Computed values

Compound & Space group & Case & Theory & Result \\
\hline
Ru3Ir & P-6m2 & (11-20) face, thickness t = 8.1 Å & DFT (r2SCAN) & surface energy σ 3.64 J/m^2 \\
ZrTa2Pt2Se10 & P3m1 & point defect Sb_{Pt} (site 2 of 2), sublattice concentration 1/6 & DFT-PBEsol & electronic density of states near the Fermi level (within about 0.4 eV) 0.364 states/eV per atom \\
BaTl2MoWO8 & R3m & - & SevenNet-0 (machine-learned potential) & highest phonon frequency at q = 0 for the cell used in the calculation 877.9 cm-1 \\
FeNi4Pt4 & I4/mmm & - & DFT-PBEsol & magnetic moment 0.76 μB/atom \\